Simulation summary

formula & space group & case & method & remark & largest atomic spin magnetic moment [Bohr magnetons] \\
\hline
zircon-type ThGeO$_4$ & - & Ta-for-Th substitution, site fraction 1/6 & r²SCAN+D3(BJ) & doubtful: differences from other cells or methods may come from unequal k-meshes, smearings or other settings & 0.520 \\
NiWO4 & P2/c & (001) surface, 9.8 Å film & DFT-HSE06 & - & 1.725 \\
Cs$_2$CrFeCl$_6$ & C2/m & - & DFT-r2SCAN & - & 3.417 \\
LaBi2FeO6 & R3 & - & revTPSS & - & 3.968 \\